Computed values

formula, space group, system, theory, result
Re1 Se4 Ti1, No. 65, -, PBEsol+DMFT, maximum long-time d-shell magnetic moment in the paramagnetic phase 0.114 Bohr magnetons; instantaneous d-shell moment (maximum over sites) 1.541 Bohr magnetons; effective mass enhancement 1.035
Co4AgTi5, P4/mmm, -, PBEsol+DMFT, maximum long-time d-shell magnetic moment in the paramagnetic phase 0.431 Bohr magnetons; instantaneous d-shell moment (maximum over sites) 1.687 Bohr magnetons; effective mass enhancement 1.526
Co1 Sb1 Zr2, No. 11, -, PBEsol+DMFT, maximum long-time d-shell magnetic moment in the paramagnetic phase 0.150 Bohr magnetons; instantaneous d-shell moment (maximum over sites) 1.463 Bohr magnetons; effective mass enhancement 1.129
Ni6AgAl2, Fmmm, -, PBEsol+DMFT, maximum long-time d-shell magnetic moment in the paramagnetic phase 0.162 Bohr magnetons; instantaneous d-shell moment (maximum over sites) 1.001 Bohr magnetons; effective mass enhancement 1.625
Hf1 O4 V1, No. 119, lattice fixed to that of HfSnO4, PBEsol+DMFT, maximum long-time d-shell magnetic moment in the paramagnetic phase 0.987 Bohr magnetons; instantaneous d-shell moment (maximum over sites) 1.553 Bohr magnetons
Ag1 As1 C2 Mn4, No. 187, -, PBEsol+DMFT, maximum long-time d-shell magnetic moment in the paramagnetic phase 2.379 Bohr magnetons; instantaneous d-shell moment (maximum over sites) 2.869 Bohr magnetons
HfV2Se6, C2/m, -, PBEsol+DMFT, maximum long-time d-shell magnetic moment in the paramagnetic phase 0.865 Bohr magnetons; instantaneous d-shell moment (maximum over sites) 1.982 Bohr magnetons; effective mass enhancement 1.781
Ge3 Ni1 Pt2 Zr3, No. 156, -, PBEsol+DMFT, maximum long-time d-shell magnetic moment in the paramagnetic phase 0.020 Bohr magnetons; instantaneous d-shell moment (maximum over sites) 1.018 Bohr magnetons
Pd1 Rh1, No. 141, -, PBEsol+DMFT, maximum long-time d-shell magnetic moment in the paramagnetic phase 0.257 Bohr magnetons; instantaneous d-shell moment (maximum over sites) 1.315 Bohr magnetons; effective mass enhancement 1.296
CoPt6Ni5, Immm, -, PBEsol+DMFT, maximum long-time d-shell magnetic moment in the paramagnetic phase 1.510 Bohr magnetons; instantaneous d-shell moment (maximum over sites) 1.886 Bohr magnetons; effective mass enhancement 1.970
Nb3 Te2, No. 139, -1.5% uniaxial strain parallel to [110], PBEsol+DMFT, maximum long-time d-shell magnetic moment in the paramagnetic phase 0.074 Bohr magnetons; instantaneous d-shell moment (maximum over sites) 1.744 Bohr magnetons; effective mass enhancement 1.096
P1 Si1 Ti1, No. 129, -, PBEsol+DMFT, maximum long-time d-shell magnetic moment in the paramagnetic phase 0.002 Bohr magnetons; instantaneous d-shell moment (maximum over sites) 1.601 Bohr magnetons; effective mass enhancement 1.072
MnFe7, I4/mmm, +3.6% shear strain between [100] and [001], PBEsol+DMFT, maximum long-time d-shell magnetic moment in the paramagnetic phase 1.860 Bohr magnetons; instantaneous d-shell moment (maximum over sites) 2.642 Bohr magnetons
Co3 Ir1, No. 44, -, PBEsol+DMFT, maximum long-time d-shell magnetic moment in the paramagnetic phase 0.641 Bohr magnetons; instantaneous d-shell moment (maximum over sites) 1.594 Bohr magnetons; effective mass enhancement 1.925
Al3 Hf2 Mn4, No. 164, lattice fixed to that of Ti2Mn4Al3, PBEsol+DMFT, maximum long-time d-shell magnetic moment in the paramagnetic phase 1.022 Bohr magnetons; instantaneous d-shell moment (maximum over sites) 2.083 Bohr magnetons; effective mass enhancement 1.960
Ge1 Ni1 Tm1, No. 194, -, PBEsol+DMFT, maximum long-time d-shell magnetic moment in the paramagnetic phase 0.079 Bohr magnetons; instantaneous d-shell moment (maximum over sites) 1.017 Bohr magnetons; effective mass enhancement 1.207